1. tetragonal P4mm PbZr0.5Ti0.5O3(001) slab between two Ni-terminated NiAl(001) contacts held at the same potential, 17 cation planes thick, ending in PbO, ordered alloy, CsCl-type NiAl strained to fit the film, abrupt single-domain model, at the interface that the polarization points toward: r2SCAN+rVV10 (remark: not checked against measurements) interfacial O–Ni contact density (O in the film, Ni in the electrode) 3.1 per nm², minimum distance between O in the film and Ni in the electrode 2.14 Å, mean interfacial bond length between film O and electrode Ni 2.14 Å, interfacial Pb–Ni contact density (Pb in the film, Ni in the electrode) 6.3 per nm², minimum distance between Pb in the film and Ni in the electrode 2.43 Å, mean interfacial bond length between film Pb and electrode Ni 2.43 Å